DFT results

Formula; Space group; Case; Method; Remark; Result
Si₃Ge₂Sn; P3m1; -; PBEsol; without LO-TO splitting; highest phonon wavenumber at q = 0 (without LO–TO splitting) 463 1/cm
InAlO₃; R3c; (112̄0) facet, 5.2 Å slab; PBEsol; -; CBM depth below vacuum 4.83 eV
Si; -; (001) film, about 10 Å thick, with In for the outermost Si; LDA; -; workfunction 4.17 eV
In3Al2As5; Imm2; -; HSE06@PBE; -; calculated direct gap Eg,dir 1.109 eV